DFT results

| compound | symmetry | case | method | result |
|---|---|---|---|---|
| Li2Mn2GeO5 | Pnma | - | HSE06 | calculated smallest direct band-gap energy Eg,dir 2.49 eV |
| Co3MoN4 | No. 31 | - | r²SCAN | calculated smallest direct band-gap energy Eg,dir 0.16 eV; bandgap calculated with spin–orbit coupling (SOC) 0.09 eV |
| Au2HfS3 | No. 2 | - | r2SCAN+rVV10 | calculated smallest direct band-gap energy Eg,dir 1.00 eV |
| LiO2 | No. 43 | spin-paired calculation | r²SCAN | calculated smallest direct band-gap energy Eg,dir 0.41 eV |
| AgZn2InSe3S | P1 | - | HSE06 | calculated smallest direct band-gap energy Eg,dir 1.57 eV |
| K2Na7Sb3 | P-3m1 | - | HSEsol | calculated smallest direct band-gap energy Eg,dir 1.30 eV; bandgap calculated with spin–orbit coupling (SOC) 1.11 eV; ρ 3.07 g/cm^3; formation energy ΔEcp relative to the most competing phases 7 meV atom⁻¹ |
| InTaS4 | No. 14 | - | HSE06+D3 | calculated smallest direct band-gap energy Eg,dir 1.17 eV; ρ 5.79 g/cm^3 |
| GdBi3O6 | No. 121 | - | r2SCAN+rVV10 | calculated smallest direct band-gap energy Eg,dir 2.77 eV |
| Bi4O5S | Ccc2 | - | r²SCAN | calculated smallest direct band-gap energy Eg,dir 1.55 eV |
| Cd4Zn11Co2SnS18 | P3m1 | - | HSE06 | calculated smallest direct band-gap energy Eg,dir 2.18 eV |
| Cu3SF | No. 155 | - | r2SCAN+rVV10 | calculated smallest direct band-gap energy Eg,dir 1.13 eV |
| AgGeSiTe4 | No. 13 | spin-paired calculation | r2SCAN+rVV10 | calculated smallest direct band-gap energy Eg,dir 0.41 eV |
| TiGeMoO6 | No. 113 | - | HSE06 | calculated smallest direct band-gap energy Eg,dir 0.88 eV; ρ 5.61 g/cm^3 |
| PbMgO(CO3) | No. 62 | - | HSE06 | calculated smallest direct band-gap energy Eg,dir 4.02 eV; ρ 5.59 g/cm^3; formation energy ΔEcp relative to the most competing phases 14 meV atom⁻¹ |
| Be23Si3P14 | Pm | - | HSE06 | calculated smallest direct band-gap energy Eg,dir 0.68 eV |
| ZrSnN2 | No. 160 | - | HSE06 | calculated smallest direct band-gap energy Eg,dir 2.47 eV; bandgap calculated with spin–orbit coupling (SOC) 1.45 eV |
| KAl23O34 | No. 38 | - | HSE06 | calculated smallest direct band-gap energy Eg,dir 3.32 eV; ρ 3.25 g/cm^3; formation energy ΔEcp relative to the most competing phases 50 meV atom⁻¹ |
| Hf3MoN6 | No. 11 | - | r²SCAN | calculated smallest direct band-gap energy Eg,dir 1.10 eV |
| BaY2O4 | No. 227 | - | r²SCAN | calculated smallest direct band-gap energy Eg,dir 4.28 eV |
| Sn2GeO4 | No. 135 | - | r2SCAN+rVV10 | calculated smallest direct band-gap energy Eg,dir 1.70 eV |
| BiB2Se6 | P-1 | - | r2SCAN+rVV10 | calculated smallest direct band-gap energy Eg,dir 1.10 eV |
| Zn2AuInO4 | R-3m | - | HSE06 | calculated smallest direct band-gap energy Eg,dir 2.28 eV; bandgap calculated with spin–orbit coupling (SOC) 1.05 eV |
| UReO6 | P21/c | - | r2SCAN+rVV10 | calculated smallest direct band-gap energy Eg,dir 0.42 eV |
| Cu4Fe2O5 | No. 5 | - | r2SCAN+U | calculated smallest direct band-gap energy Eg,dir 1.39 eV |